{"compound": "Pd6Au2B", "space_group": "Fm-3m", "method": "r²SCAN", "elastic shear modulus [GPa]": 42.3, "E [GPa]": 117, "Poisson ratio": 0.39, "theoretical density [g/cm³]": 13.1, "B [GPa]": 173, "AU": 0.30}
{"compound": "BaSr2WO6", "space_group": "P21/c", "method": "r²SCAN", "electron effective mass [mₑ]": 0.97}